Calculated properties

| Crystal | Space group | System | Method | Remark | ¹⁷O A-tensor eigenvalue of smallest magnitude [MHz] | Intermediate-magnitude principal value of the ¹⁷O hyperfine tensor [MHz] | Oxygen-17 hyperfine interaction tensor eigenvalue farthest from zero [MHz] | Core correction A1c to the ¹⁷O Fermi-contact hyperfine coupling [MHz] |
|---|---|---|---|---|---|---|---|---|
| alpha-quartz O2Si | No. 154 | Si monovacancy neighboring Li in an interstitial position, charge -2, spin 1/2, about C1 symmetry, nucleus: O with 2 Si at 1.61 to 1.64 Å, 2.62 Å from the atom with the most spin | hybrid DFT (HSE06) | HSE06, which gave the structure, may spread the hole too far | -9.39 | -9.62 | -16.8 | 1.58 |
| monoclinic HfO2 | P21/c | Fe on Hf's site, charge +1, spin 5/2, about C1 symmetry, nucleus: O with 1 Fe at 1.80 Å and 2 Hf at 2.15 to 2.19 Å, 1.8 Å from the atom with the most spin | hybrid DFT (HSE06) | - | 1.27 | -6.01 | -14.8 | 3.30 |